PBEsol gives Al at the Sn position (AlSn) in a sheet of SnWS4 (site fraction 1/6) a ΔE_sub of -1.0 eV. HSE06 predicts that In substituting for Al in NiCu2Al in P4/mmm (1 in 8) has a ΔE_sub of 1.0 eV. PBEsol predicts that Cu at the Pd position (CuPd) in tetragonal AlNiPd4P in P4/mmm (site fraction 1/16) has a ΔE_sub of 0.8 eV. LDA predicts that In at the Cd position (InCd) in rhombohedral SnCdAsSb in R3m (site fraction 1/7) (remark: doubtful: it includes the strain energy of another functional's geometry) has a ΔE_sub of -0.2 eV. r²SCAN+SOC gives Si at the As position (SiAs) (site 1 of 4) in monoclinic Al4GaNAs4 in Cm (site fraction 1/20) (remark: doubtful: it includes the strain energy of another functional's geometry) a ΔE_sub of 2.2 eV. PBEsol predicts that Mo at the Al position (MoAl) in AlTi2C MAX phase in P63/mmc (site fraction 1/8) has a ΔE_sub of 2.2 eV. PBEsol gives Pb substituting for In (site 2 of 2) in In2Ga4BP7 in Cm (1 in 4) (remark: doubtful: it relaxed to a cell whose proportions differ from the given one's by over 8%) a ΔE_sub of 1.7 eV. r²SCAN+SOC gives Pb at the Ga position (PbGa) in orthorhombic GaPd4La in Cmmm (site fraction 1/6) (remark: doubtful: it includes the strain energy of another functional's geometry) a ΔE_sub of 1.3 eV.